compound; symmetry; system; theory; remark; principal ⁶⁹Ga hyperfine value (smallest in size) [MHz]; principal ⁶⁹Ga hyperfine value (middle in size) [MHz]; principal ⁶⁹Ga hyperfine value (largest in size) [MHz]
wurtzite GaN; P63mc; Mn on Ga's site next to P on N's site, charge +1, spin 3/2, about Cs symmetry, nucleus: Ga with 4 N at 1.93 to 1.95 Å, 3.29 Å from the atom with the most spin, mean of 2 alike; HSE06; the isotropic part lacks core polarization; 19.4; 20.1; 24.5